Simulation summary

AgInSe2O8 (C2/m) by WC → calculated min. direct gap 1.343 eV